## Al8YCa3 (No. 156)
r²SCAN results
reflectance (450 nm): 57 %
reflectance (550 nm): 57 %
reflectance (633 nm): 56 %
reflectance (650 nm): 56 %

## Ga9MgLa10O30 (No. 2)
r²SCAN results
mean Bader basin volume (La): 17.3 Å³
mean Bader basin volume (Mg): 4.2 Å³
mean Bader basin volume (Ga): 6.6 Å³
mean Bader basin volume (O): 11.8 Å³